Computed values

PET-OMat-S (machine-learned potential) gives Mg4TiSiO8 (P3m1) (remark: without LO-TO splitting) a top zone-centre optical mode of 894 cm^-1. GFN1-xTB (tight binding) gives trigonal BIn5N6 (No. 157) a lowest optical-branch frequency at the BZ center (negative for an imaginary mode) of 80.86 cm^-1.